According to r2SCAN, intrinsic part, bands filled at 300 K, Ir3Ge7 (space group Im-3m) has a spin Hall conductivity in r2SCAN with the spin along its own flow of 0 ħ/e S/cm and a spin Hall conductivity in r2SCAN of 35 ħ/e S/cm.

According to r²SCAN, Sr3TiTaO7 (space group I4mm) has a formation energy of -3.3 eV/atom.

At the r²SCAN level, Sb3Te2 (space group R-3m) shows a root-mean-square Fermi velocity of 7.16 10⁵ m/s, a plasma frequency along a of 4.81 eV, a plasma frequency along b of 4.81 eV and a plasma frequency along c of 4.20 eV.

According to r2SCANh, Ca2Ge7O16 (space group P-4b2) has a formation energy of -2.1 eV/atom.